Mg3Zn3S5Se in Cm by DFT (PBEsol) (remark: without LO-TO splitting) → highest Γ-point phonon frequency 353 cm^-1
Zn₂HfO₄ in Pbam by SevenNet-0 (machine-learned potential) (remark: without LO-TO splitting) → highest Γ-point phonon frequency 687 cm^-1
ScInTe2 in R-3m by PET-MAD-S 1.6 (machine-learned potential) (remark: without LO-TO splitting) → highest Γ-point phonon frequency 226 cm^-1
Hf₆GeAs₂ in P-62m by DFT (PBEsol) (remark: without LO-TO splitting) → highest Γ-point phonon frequency 290 cm^-1
ScAg₂InO₄ in P-3m1 by DFT (PBEsol) (remark: without LO-TO splitting) → highest Γ-point phonon frequency 658 cm^-1
Cu2HgGeS3Se in Cm by DFT (PBEsol) (remark: without LO-TO splitting) → highest Γ-point phonon frequency 357 cm^-1
K2TiF5 in Immm by SevenNet-0 (machine-learned potential) (remark: without LO-TO splitting) → highest Γ-point phonon frequency 448 cm^-1
Al₃BN₂P₂ in P3m1 by PET-MAD-S 1.6 (machine-learned potential) (remark: without LO-TO splitting) → highest Γ-point phonon frequency 814 cm^-1